## PdCu2Sn2 (P-6m2, #187), (11-20) surface plane, 6.6 Å thick film
SOGGA results
remark: doubtful: it includes the strain energy of another functional's geometry
surface energy γ: 0.95 J/m2

## La6IrCoPt2 (R3, #146), neutral lanthanum antisite on the platinum site (next to 1 Ir and 6 La), 30 atoms/cell
optB88-vdW results
density of states within about 0.4 eV of the Fermi energy: 0.947 states/eV per atom

## AuCuInSn3 (P3m1, #156), neutral gold-site vacancy (next to 1 Au, 1 Cu and 6 Sn), supercell size: 36 atoms, reference: pure elements
DFT (PBEsol) results
ΔE_f: 0.71 eV

## ZrMnPt2 (P4/mmm, #123), neutral manganese-site vacancy, 32 atoms/cell
PBEsol+DMFT results
largest long-lived d-shell local moment in the paramagnetic state: 3.590 Bohr magnetons
largest instantaneous d-electron local moment: 3.734 Bohr magnetons

## FeNi2O4 (Fd-3m, #227), magnesium atom occupying a nickel lattice site, Mg doping level: 25%
HSE06 hybrid DFT results
remark: doubtful
total spin moment per cell: 6 Bohr magnetons
largest local spin magnetic moment μ_spin: 4.078 Bohr magnetons

## RuRh4Al5 (P4/mmm, #123), (1 1 0) surface plane, 6.3 Å thick film
r2SCAN meta-GGA results
electron work function: 4.78 eV

## HfNbVMoO6 (R3)
HSE06 hybrid DFT results
remark: doubtful: the cells may be in different spin or electronic states, so their differences needn't come from the stated change
theoretical band gap: 0.00 eV

## ScAu (Pm-3m, #221), (1 1 0) surface plane, 9.5 Å thick film
DFT (PBEsol) results
surface energy γ: 1.28 J/m2